Computed values

Q: What does DFT-r2SCAN give for cubic Al1 Ga1 Ge1 [F-43m]?
A: The spectral reflectance R(λ) at 450 nm is 88 %, the spectral reflectance R(λ) at 550 nm is 89 %, the spectral reflectance R(λ) at 633 nm is 88 % and the spectral reflectance R(λ) at 650 nm is 87 %.

Task: estimate the DFT-r2SCAN result for Ti3Zn4Al2 [C2/m].
Answer: spectral reflectance R(λ) at 450 nm 39 %, spectral reflectance R(λ) at 550 nm 43 %, spectral reflectance R(λ) at 633 nm 48 % and spectral reflectance R(λ) at 650 nm 49 %